Calculated properties

tetragonal rutile SnO2, W_Sn, [defect] = 1×10²⁰ cm⁻³, q = +2, ignoring scattering from mobile carriers
functional: HSE06 (partly with r2SCAN force constants) + T-matrix and Boltzmann transport
remark: the same calculation in r2SCAN missed its lab check on dopants that give free carriers; the defect's scattering is probably a little low; the change in the bonds probably reaches beyond the atoms calculated
mean phonon-defect scattering rate τ⁻¹ at 1.5 THz from the force-constant perturbation V_K alone: 1.2 ns⁻¹
mean phonon-defect scattering rate τ⁻¹ at 2 THz from the force-constant perturbation V_K alone: 13 ns⁻¹
mean phonon-defect scattering rate τ⁻¹ at 3 THz from the force-constant perturbation V_K alone: 63 ns⁻¹
mean phonon-defect scattering rate τ⁻¹ at 4 THz from the force-constant perturbation V_K alone: 69 ns⁻¹
mean phonon-defect scattering rate τ⁻¹ at 6 THz from the force-constant perturbation V_K alone: 64 ns⁻¹
mean phonon-defect scattering rate τ⁻¹ at 8 THz from the force-constant perturbation V_K alone: 110 ns⁻¹

baddeleyite-type HfO2, nearest-neighbor H_i–Sr_Hf pair, M_tot = 1 μ_B at q = -2, M_tot = 0 μ_B at q = -3
functional: r²SCAN
remark: one charge is never the lowest (negative U); the pair isn't bound at some charges
offset ΔQ of the potential energy curve minima for charge states -2 and -3: 5.03 amu^½ Å
largest single-atom relaxation between charge states -2 and -3: 0.67 angstrom

bare TiN(100), C atom (bonded to O and Co, and to Ti of the surface) of intact adsorbed CoCp(CO)2, coverage 0.86 per nm²
functional: PBEsol ΔSCF on r2SCAN+rVV10 geometries
remark: its lab check passed, but had no case like this; partly dissociated, with a bond stretched by over 18%
Fermi-referenced C 1s XPS binding energy calibrated to a single measured peak: 286.01 eV

one Sb atom on a perfect GaS monolayer without a substrate
functional: HSE06+rVV10 on r2SCAN+rVV10 geometries
remark: not checked against measurements; assumes that the spin changes freely
through-sheet diffusion barrier from where the atom lands: 2.52 eV

(Sc, V) co-doped monoclinic ZrO2 (P21/c) with 9.38% Sc and 9.38% V on the cation sites, fully relaxed, single Zr26Sc3V3O64 SQS
functional: r²SCAN
remark: not checked against measurements
smallest pseudocubic lattice constant: 5.121 angstrom
median of the three pseudocubic lattice parameters: 5.152 angstrom
longest edge of the pseudocubic cell: 5.365 angstrom

α-quartz SiO2, vanadium at the Si position, charge 0, spin 1/2, about C2 symmetry, nucleus: Si with 4 O at 1.61 to 1.62 Å, 3.14 Å from the atom with the most spin, mean of 2 alike
functional: HSE
local spin population from Voronoi analysis: 0.003 electrons
s-orbital spin population in the atom's PAW sphere: 0.002 electrons
net p-electron spin within the atom's projector augmented-wave sphere: 0.002 electrons

gas-phase dissociative electron attachment e⁻ + GaH(OtBu) → Ga(OtBu) + H⁻
functional: CCSD(T)//ωB97X-D3(BJ)
remark: not checked against measurements
0 K thermochemical limit for the reaction: 0.29 eV

atomic F adsorbed on bare diamond(100), with symmetric dimers (2×1), 0.99/nm² coverage
functional: HSE06-D3//r2SCAN+rVV10
remark: the same calculation in r2SCAN+rVV10 missed its lab check
adsorbate binding energy E_b (more negative = stronger binding): -4.38 eV
adsorption energy with respect to 1/2 F2(g): -3.61 eV